Simulation summary

Task: estimate the G0W0@ωB97X-D3(BJ)//ωB97X-D3(BJ) result for gaseous Te(vinyl)2 (name: divinyltellurium).
Answer: E_B of occupied level 1 (numbered from the HOMO, degenerate levels grouped) 7.7 eV

Task: estimate the G0W0@ωB97X-D3(BJ)//ωB97X-D3(BJ) result for gaseous RuH2(PF3)3 (name: dihydridotris(trifluorophosphine)ruthenium) (remark: not checked against measurements).
Answer: E_B of occupied level 1 (numbered from the HOMO, degenerate levels grouped) 9.8 eV, E_B of occupied level 2 (numbered from the HOMO, degenerate levels grouped) 10.4 eV, E_B of occupied level 3 (numbered from the HOMO, degenerate levels grouped) 11.0 eV, E_B of occupied level 4 (numbered from the HOMO, degenerate levels grouped) 12.6 eV, E_B of occupied level 5 (numbered from the HOMO, degenerate levels grouped) 12.6 eV and E_B of occupied level 6 (numbered from the HOMO, degenerate levels grouped) 13.9 eV

Task: estimate the G0W0@ωB97X-D3(BJ)//ωB97X-D3(BJ) result for gaseous PhCHO (name: benzaldehyde).
Answer: E_B of occupied level 1 (numbered from the HOMO, degenerate levels grouped) 9.7 eV, E_B of occupied level 2 (numbered from the HOMO, degenerate levels grouped) 10.2 eV, E_B of occupied level 3 (numbered from the HOMO, degenerate levels grouped) 12.8 eV, E_B of occupied level 4 (numbered from the HOMO, degenerate levels grouped) 13.1 eV, E_B of occupied level 5 (numbered from the HOMO, degenerate levels grouped) 14.1 eV and E_B of occupied level 6 (numbered from the HOMO, degenerate levels grouped) 15.0 eV

Task: estimate the G0W0@ωB97X-D3(BJ)//ωB97X-D3(BJ) result for gaseous FeBr(CO)2 (name: bromodicarbonyliron) (remark: not checked against measurements; a ground state's spin is unsure).
Answer: E_B of occupied level 1 (numbered from the HOMO, degenerate levels grouped) 7.9 eV, E_B of occupied level 2 (numbered from the HOMO, degenerate levels grouped) 8.3 eV, E_B of occupied level 3 (numbered from the HOMO, degenerate levels grouped) 9.0 eV, E_B of occupied level 4 (numbered from the HOMO, degenerate levels grouped) 9.6 eV, E_B of occupied level 5 (numbered from the HOMO, degenerate levels grouped) 9.6 eV and E_B of occupied level 6 (numbered from the HOMO, degenerate levels grouped) 9.8 eV

Task: estimate the G0W0@ωB97X-D3(BJ)//ωB97X-D3(BJ) result for gaseous SnCl2(thf) (name: dichloro(tetrahydrofuran)tin).
Answer: E_B of occupied level 1 (numbered from the HOMO, degenerate levels grouped) 9.2 eV

Q: What does G0W0@ωB97X-D3(BJ)//ωB97X-D3(BJ) give for gaseous APTES (name: (3-aminopropyl)triethoxysilane)?
A: The E_B of occupied level 1 (numbered from the HOMO, degenerate levels grouped) is 9.1 eV, the E_B of occupied level 2 (numbered from the HOMO, degenerate levels grouped) is 10.3 eV, the E_B of occupied level 3 (numbered from the HOMO, degenerate levels grouped) is 10.5 eV, the E_B of occupied level 4 (numbered from the HOMO, degenerate levels grouped) is 10.9 eV, the E_B of occupied level 5 (numbered from the HOMO, degenerate levels grouped) is 11.2 eV and the E_B of occupied level 6 (numbered from the HOMO, degenerate levels grouped) is 11.4 eV.

Task: estimate the G0W0@ωB97X-D3(BJ)//ωB97X-D3(BJ) result for gaseous ReI (name: rhenium monoiodide) (remark: not checked against measurements; a ground state's spin is unsure).
Answer: E_B of occupied level 1 (numbered from the HOMO, degenerate levels grouped) 7.6 eV, E_B of occupied level 2 (numbered from the HOMO, degenerate levels grouped) 9.2 eV, E_B of occupied level 3 (numbered from the HOMO, degenerate levels grouped) 9.6 eV, E_B of occupied level 4 (numbered from the HOMO, degenerate levels grouped) 10.8 eV, E_B of occupied level 5 (numbered from the HOMO, degenerate levels grouped) 10.8 eV and E_B of occupied level 6 (numbered from the HOMO, degenerate levels grouped) 11.4 eV

Q: What does G0W0@ωB97X-D3(BJ)//ωB97X-D3(BJ) give for gaseous MoF4(OH) (name: tetrafluoro(hydroxo)molybdenum) (remark: not checked against measurements)?
A: The E_B of occupied level 1 (numbered from the HOMO, degenerate levels grouped) is 10.2 eV, the E_B of occupied level 2 (numbered from the HOMO, degenerate levels grouped) is 14.0 eV, the E_B of occupied level 3 (numbered from the HOMO, degenerate levels grouped) is 14.0 eV, the E_B of occupied level 4 (numbered from the HOMO, degenerate levels grouped) is 14.3 eV, the E_B of occupied level 5 (numbered from the HOMO, degenerate levels grouped) is 14.7 eV and the E_B of occupied level 6 (numbered from the HOMO, degenerate levels grouped) is 14.9 eV.

Q: What does G0W0@ωB97X-D3(BJ)//ωB97X-D3(BJ) give for gaseous SiH2(NCMe) (name: (acetonitrile)dihydridosilicon)?
A: The E_B of occupied level 1 (numbered from the HOMO, degenerate levels grouped) is 7.4 eV, the E_B of occupied level 2 (numbered from the HOMO, degenerate levels grouped) is 10.5 eV, the E_B of occupied level 3 (numbered from the HOMO, degenerate levels grouped) is 13.5 eV, the E_B of occupied level 4 (numbered from the HOMO, degenerate levels grouped) is 14.1 eV, the E_B of occupied level 5 (numbered from the HOMO, degenerate levels grouped) is 17.2 eV and the E_B of occupied level 6 (numbered from the HOMO, degenerate levels grouped) is 17.7 eV.

Q: What does G0W0@ωB97X-D3(BJ)//ωB97X-D3(BJ) give for gaseous SiPh (name: phenylsilicon) (remark: not checked against measurements)?
A: The E_B of occupied level 1 (numbered from the HOMO, degenerate levels grouped) is 7.0 eV, the E_B of occupied level 2 (numbered from the HOMO, degenerate levels grouped) is 9.3 eV, the E_B of occupied level 3 (numbered from the HOMO, degenerate levels grouped) is 9.6 eV, the E_B of occupied level 4 (numbered from the HOMO, degenerate levels grouped) is 9.7 eV, the E_B of occupied level 5 (numbered from the HOMO, degenerate levels grouped) is 12.4 eV and the E_B of occupied level 6 (numbered from the HOMO, degenerate levels grouped) is 12.8 eV.

Q: What does G0W0@ωB97X-D3(BJ)//ωB97X-D3(BJ) give for gaseous TiH(vinyl)3 (name: hydridotrivinyltitanium) (remark: not checked against measurements)?
A: The E_B of occupied level 1 (numbered from the HOMO, degenerate levels grouped) is 9.3 eV, the E_B of occupied level 2 (numbered from the HOMO, degenerate levels grouped) is 9.4 eV, the E_B of occupied level 3 (numbered from the HOMO, degenerate levels grouped) is 9.8 eV, the E_B of occupied level 4 (numbered from the HOMO, degenerate levels grouped) is 11.0 eV, the E_B of occupied level 5 (numbered from the HOMO, degenerate levels grouped) is 14.0 eV and the E_B of occupied level 6 (numbered from the HOMO, degenerate levels grouped) is 14.6 eV.

Q: What does G0W0@ωB97X-D3(BJ)//ωB97X-D3(BJ) give for gaseous SeBr3 (name: selenium tribromide) (remark: not checked against measurements)?
A: The E_B of occupied level 1 (numbered from the HOMO, degenerate levels grouped) is 9.0 eV, the E_B of occupied level 2 (numbered from the HOMO, degenerate levels grouped) is 10.1 eV, the E_B of occupied level 3 (numbered from the HOMO, degenerate levels grouped) is 10.4 eV, the E_B of occupied level 4 (numbered from the HOMO, degenerate levels grouped) is 10.7 eV, the E_B of occupied level 5 (numbered from the HOMO, degenerate levels grouped) is 11.0 eV and the E_B of occupied level 6 (numbered from the HOMO, degenerate levels grouped) is 11.4 eV.

Q: What does G0W0@ωB97X-D3(BJ)//ωB97X-D3(BJ) give for gaseous PHCl (name: chlorohydridophosphorus) (remark: not checked against measurements)?
A: The E_B of occupied level 1 (numbered from the HOMO, degenerate levels grouped) is 9.3 eV, the E_B of occupied level 2 (numbered from the HOMO, degenerate levels grouped) is 10.9 eV, the E_B of occupied level 3 (numbered from the HOMO, degenerate levels grouped) is 11.2 eV, the E_B of occupied level 4 (numbered from the HOMO, degenerate levels grouped) is 12.6 eV, the E_B of occupied level 5 (numbered from the HOMO, degenerate levels grouped) is 13.1 eV and the E_B of occupied level 6 (numbered from the HOMO, degenerate levels grouped) is 13.3 eV.

Q: What does G0W0@ωB97X-D3(BJ)//ωB97X-D3(BJ) give for gaseous MoMeCl4 (name: tetrachloro(methyl)molybdenum) (remark: not checked against measurements)?
A: The E_B of occupied level 1 (numbered from the HOMO, degenerate levels grouped) is 9.1 eV, the E_B of occupied level 2 (numbered from the HOMO, degenerate levels grouped) is 10.8 eV, the E_B of occupied level 3 (numbered from the HOMO, degenerate levels grouped) is 10.9 eV, the E_B of occupied level 4 (numbered from the HOMO, degenerate levels grouped) is 11.1 eV, the E_B of occupied level 5 (numbered from the HOMO, degenerate levels grouped) is 11.5 eV and the E_B of occupied level 6 (numbered from the HOMO, degenerate levels grouped) is 12.1 eV.

Q: What does G0W0@ωB97X-D3(BJ)//ωB97X-D3(BJ) give for gaseous InH2(OSiMe3) (name: dihydrido(trimethylsiloxo)indium)?
A: The E_B of occupied level 1 (numbered from the HOMO, degenerate levels grouped) is 10.0 eV.

Q: What does G0W0@ωB97X-D3(BJ)//ωB97X-D3(BJ) give for gaseous SiEt(OMe) (name: ethyl(methoxo)silicon)?
A: The E_B of occupied level 1 (numbered from the HOMO, degenerate levels grouped) is 8.4 eV, the E_B of occupied level 2 (numbered from the HOMO, degenerate levels grouped) is 11.5 eV, the E_B of occupied level 3 (numbered from the HOMO, degenerate levels grouped) is 11.6 eV, the E_B of occupied level 4 (numbered from the HOMO, degenerate levels grouped) is 12.5 eV, the E_B of occupied level 5 (numbered from the HOMO, degenerate levels grouped) is 12.6 eV and the E_B of occupied level 6 (numbered from the HOMO, degenerate levels grouped) is 13.5 eV.